According to r²SCAN ΔSCF, a native N interstitial in wurtzite GaN [P6₃mc, no. 186] (charge -1, atom: N with 1 N at 1.45 Å and 2 Ga at 1.82 Å, bonded to the defect's own N) (remark: such values missed their lab check) has a N 1s core-electron binding energy shift (ΔCEBE) relative to the pristine lattice of -1.19 eV, a N 1s BE shift due to initial-state effects, relative to the perfect lattice of -1.46 eV and a final-state contribution to the N 1s core-level shift relative to the perfect crystal of 0.27 eV.
At the HSE06 ΔSCF on r²SCAN+rVV10 geometries level, an N atom (in H8NSi3; bonded to 3 Si, and to Al of the surface) of reacted trisilylamine (split into H8NSi3 (on Al and O) and H (on Al)) on clean α-Al₂O₃(0001) (adsorbed at a surface density of 0.73 × 10¹⁴ per cm²) (remark: not checked against measurements; other products may be lower) shows a N 1s binding energy shift relative to N bonded to 3 Si in gas-phase SiH₃(NSi₂H₆) of -1.22 eV.
At the HSE06 ΔSCF on r²SCAN geometries level, N on As's site next to a vacancy of As in zinc-blende GaAs [F-43m] (charge +1, atom: N with 4 Ga at 1.97 to 2.11 Å, part of the defect) (remark: such values missed their lab check; one k-point can split like atoms by about 0.3 eV) shows a N 1s core-level shift with respect to N_As in the 0 charge state of 0.37 eV.
According to HSE06 ΔSCF on r²SCAN geometries, a complex of Cu in an interstitial position and a substitutional N impurity at the O site in α-quartz SiO₂ [P3₂21, no. 154] (charge 0, atom: N with 2 Si at 1.66 Å and 1 Cu at 1.84 Å, part of the defect) (remark: such values missed their lab check) has a N 1s core-level shift with respect to N_O in the -1 charge state of 2.20 eV.